manganese orthosilicate (Mn₂SiO₄) in Pnma, orthorhombic; r2SCAN+U; magnetization M 0.00 μB/atom
brannerite-type manganese metavanadate in C2/m, monoclinic; r2SCAN+U; magnetization M 0.56 μB/atom
PuS₂Br₂ in C2/m, monoclinic; r2SCAN+rVV10; magnetization M 0.00 μB/atom
CuMn₃(PO₄)₄ in Pm, monoclinic; r2SCAN+U; magnetization M 0.42 μB/atom
FeNbF6 in P-1; r2SCAN+U; magnetization M 0.38 μB/atom
Sr₂Bi₂Ti₂OF₂ in I4/mmm, tetragonal; r²SCAN; magnetization M 0.00 μB/atom
SrV₄O₈ in C2/m, monoclinic; r2SCAN+U; magnetization M 0.46 μB/atom
U2N2Se in P-3m1; r²SCAN; magnetization M 0.00 μB/atom